DFT results

A substitutional Sb impurity at the Si site in GeSiO4 [C2221, no. 20] (1/4 substitution) was studied in PBEsol, where its calculated largest gap near EF equals 2.192 eV and its calculated electronic gap between occupied and empty levels equals 0.431 eV.

Within WC, a substitutional Nb impurity at the Ti site in cubic STO [Pm-3m, no. 221] (1/8 substitution) (remark: doubtful: it includes the strain energy of another functional's geometry) is found to have a ΔE_sub of 1.35 eV.